HSE06 run on K3Cu2RhCl9 (P-3m1) finished: maximum magnitude of the atomic-sphere moment μ(Cu) = 0.35 Bohr magnetons, maximum magnitude of the atomic-sphere moment μ(Cl) = 0.14 Bohr magnetons
HSE06 run on Na3Fe2Br8 (C2/m) finished: maximum magnitude of the atomic-sphere moment μ(Fe) = 4.05 Bohr magnetons, maximum magnitude of the atomic-sphere moment μ(Br) = 0.16 Bohr magnetons